DFT results

[GGA-PBEsol] monoclinic TiC3O8 (C2) (remark: doubtful): harmonic average of the effective mass of holes over crystal directions = 3.108 mₑ
[r2SCAN meta-GGA] rhombohedral Na3AsSe3 (R3c): harmonic average of the effective mass of holes over crystal directions = 1.266 mₑ
[GGA-PBEsol] trigonal ScYAlN3 (P3m1): harmonic average of the effective mass of holes over crystal directions = 2.017 mₑ, elastic stiffness constant C11 = 209.3 GPa, elastic stiffness constant C12 = 101.7 GPa, elastic stiffness constant C13 = 94.57 GPa, elastic stiffness constant C33 = 284.6 GPa
[PBE+D3(BJ)] trigonal AlBN2 (P-3m1), at 1 GPa: harmonic average of the effective mass of holes over crystal directions = 2.602 mₑ